Simulation summary

Crystal	Symmetry	Case	Method	Remark	Result
Ga$_5$AlN$_4$P$_2$	No. 146	Fe$_{Ga}$ center (next to 4 N), substitution level 1/10	LDA	doubtful: it includes the strain energy of another functional's geometry	substitution energy 2.4 eV
Au$_2$Ag$_3$(0 1 0) surface	No. 43	10.5 Å thin film	HSE	doubtful: a label or description may not fit the structure that was computed	workfunction 4.2 eV
YCo2Ge2	I4/mmm	(100) surface, 7.8 Å film	r2SCAN+rVV10	-	E$_{surf}$ 2.2 J/m2
ordered GeS$_{1.5}$Se$_{0.5}$	No. 8	P$_{S}$ center (site 2 of 3), P doping level: 5.56%	r2SCAN+rVV10	-	total spin magnetic moment of the cell 1 μ_B; largest local spin magnetic moment μ$_{spin}$ 0.467 μ_B
CaMg2Pd9	P4/mmm	-	mBEEF	-	DOS within ~0.4 eV of E$_F$ 0.788 states/eV per atom
ordered Cd$_{0.5}$Hg$_{0.5}$S(11$\bar{2}$0) surface	No. 160	4.1 Å thin film	HSE06@PBE	-	computed lowest direct bandgap 2.478 eV
full-Heusler Sr$_2$AuBi(1 1 0) surface	-	5.6 Å thin film	GGA-PBEsol	-	E$_{surf}$ 0.5 J/m2
Zn5STe4	Imm2	-	HSE	-	formation energy -0.7 eV atom⁻¹
L21 FeCo$_2$Ga	-	Au$_{Co}$ center, substitution level 1/16	r2SCAN+rVV10	-	substitution energy 0.7 eV
FeCo$_3$B$_4$	No. 6	Mn$_{Co}$ center (site 1 of 3), substitution level 1/12	r²SCAN	-	DOS within ~0.4 eV of E$_F$ 0.425 states/eV per atom; DOS spin polarization near E$_F$ -31.34 %; total spin magnetic moment of the cell 7.093 μ_B; largest local spin magnetic moment μ$_{spin}$ 2.167 μ_B
ZrTi$_3$N	No. 221	-	LDA	-	DOS within ~0.4 eV of E$_F$ 0.988 states/eV per atom
D0c Pt$_3$Al	-	Pd$_{Al}$ center, Pd doping level: 25%	GGA-PBEsol	-	DOS within ~0.4 eV of E$_F$ 0.875 states/eV per atom
Hf$_3$NbAl$_2$C$_2$	No. 156	Pb$_{Al}$ center (next to 6 Al, 3 Hf and 3 Nb), substitution level 1/8	PET-OMat-S (machine-learned potential)	-	substitution energy 0.6 eV
Sc$_2$RuNi	No. 225	-	r2SCAN+rVV10	-	DOS within ~0.2 eV of E$_F$ 0.400 states/eV per atom; Fermi velocity averaged over the Fermi surface 4.582 10⁵ m/s
La$_2$PdAgGe$_2$	No. 187	N$_{i}$ (q = 0) center, 24 atoms per supercell	r²SCAN	-	DOS within ~0.4 eV of E$_F$ 0.540 states/eV per atom
Ti$_4$CrPd$_3$	No. 123	-	r²SCAN	-	DOS within ~0.2 eV of E$_F$ 1.170 states/eV per atom; G$_{VRH}$ 33.21 GPa; E$_{Hill}$ 93.42 GPa; elastic modulus C$_{11}$ 185.4 GPa; elastic modulus C$_{12}$ 147.3 GPa; elastic modulus C$_{13}$ 159.7 GPa
CaSc4Ga5	P4/mmm	(110) surface, 4.8 Å film	HSE	doubtful: it includes the strain energy of another functional's geometry	E$_{surf}$ 1.0 J/m2
Ti$_2$IrPtCu$_2$Al$_2$	No. 115	Va$_{Pt}$ (q = 0) center, 32-atom supercell, elemental reference states	LDA	doubtful: it includes the strain energy of another functional's geometry	formation enthalpy 3.6 eV
RbNaTeBr$_6$	No. 149	-	r²SCAN	-	computed widest gap in the density of states around E$_F$ 2.906 eV; computed electronic gap between occupied and empty levels 2.906 eV
Mn$_2$Pt$_6$Ni(0 0 1) surface	No. 69	11.6 Å thin film	LDA	not the ground state	DOS within ~0.2 eV of E$_F$ 1.087 states/eV per atom; DOS spin polarization near E$_F$ 38.82 %; largest local spin magnetic moment μ$_{spin}$ 3.618 μ_B
ZrNbAl$_4$	No. 216	Va$_{Al}$ (q = 0) center, 24-atom supercell, elemental reference states	revTPSS	doubtful: it includes the strain energy of another functional's geometry	formation enthalpy 1.0 eV
Ca3MgIn	Cmcm	(001) surface, 5.4 Å film	r²SCAN	-	DOS within ~0.2 eV of E$_F$ 0.758 states/eV per atom
ZnCdHg6Te8	Pm	-	PET-MAD-S 1.6 (machine-learned potential)	-	speed of sound (shear waves, polycrystal) 1.374 km/s; Debye temperature from elastic constants 141.2 K
YAlCO(11$\bar{2}$0) surface	No. 166	8.6 Å thin film	HSE	-	⟨d$_{NN}$⟩ 1.981 angstrom; geometric slab thickness excluding atomic radii 6.933 angstrom; minimum interatomic distance 1.738 angstrom
V$_3$Mo(1 1 0) surface	No. 225	8.5 Å thin film	HISS	-	DOS within ~0.2 eV of E$_F$ 0.770 states/eV per atom
Ta$_2$VFe$_3$	No. 194	-	GGA-PBEsol	-	cell length a 4.852 angstrom; lattice parameter c 7.606 angstrom; volumetric mass density 12.43 g/cm³; ⟨d$_{NN}$⟩ 2.477 angstrom; minimum interatomic distance 2.342 angstrom
Y$_5$TiN$_6$(0 1 0) surface	No. 12	10.1 Å thin film	r²SCAN	-	workfunction 2.9 eV
CaMgSc$_2$Zn$_4$	No. 166	-	r²SCAN	-	DOS within ~0.2 eV of E$_F$ 0.505 states/eV per atom
cinnabar-type CdTe	-	Hg$_{Cd}$ center, substitution level 1/12	r2SCAN+D3(BJ)	-	substitution energy 0.7 eV
CaCdV$_2$O$_7$	No. 5	-	HSE	-	computed band gap E$_g$ 4.6 eV
Ta2WMoS8	P-6m2	-	r2SCAN+D3(BJ)	-	DOS within ~0.4 eV of E$_F$ 0.330 states/eV per atom
RhSbS$_3$	-	2D sheet	r²SCAN	-	ionization potential (IP) 5.2 eV